cadmium telluride, Pt_i center by DD-RSH-CAM (remark: a lower state may be missing; a further charge may be stable; this method missed its lab check) → highest thermodynamically stable charge state 1 e, lowest stable charge state 0.00 e
non-polar Pbcn phase of HfO2 with 6.25% of the cations replaced by Y and 6.25% by Nb, Hf28Y2Nb2O64 SQS supercell, one configuration, matched to the polar phase's (001) plane at 0% biaxial strain, own lowest-energy orientation by HSE06 on r2SCAN+rVV10 geometries (remark: not checked against measurements) → offset of the highest occupied level from that of the polar Pca2_1 film, aligned at the anions -0.33 eV, CBM relative to the polar Pca21 film's CBM, anion-aligned 0.09 eV
C vacancy near the SiO2/4H-SiC(0001) and (000-1) interfaces, 3.1 Å into the 4H-SiC from interface 2, the C face, (000-1), of 4H-SiC against SiO2, at a site bonded to 4 Si, Fermi level at the VBM of 4H-SiC, against graphite by HISS (remark: one site in one model; involves a charge that breaks a bond of the interface's own; not checked against measurements) → defect formation energy in charge state -1 7.84 eV, defect formation energy in charge state -2 11.09 eV
silylation channel of the gas-phase GeH4 + SiHCl3 reaction leading to GeH3SiCl3 + H2 by ωB97X-D3(BJ) → newly formed Ge–Si bond distance in product 1 2.35 Å, Mayer bond order of the new Ge-Si bond in the first product 0.97, Hirshfeld atomic charge of germanium in product 1 0.19 e, second-product H–H separation for the newly formed bond 0.76 Å, H–H Mayer bond order (newly formed bond, second product) 1.00